Calculated properties

Task: estimate the B3LYP-D4/C-PCM with 12 explicit outer waters result for the uncharged aqueous species [ZnF(OH)(H2O)3] (singlet trigonal-bipyramidal complex).
Answer: av. Zn–F bond distance 1.997 angstrom, average Zn–O distance to the hydroxo ligands 1.946 angstrom, average Zn–OH₂ bond length 2.144 angstrom, number of hydrogen bonds donated to outer-sphere water molecules 5 and number of hydrogen bonds donated to the solute by outer-shell water molecules 7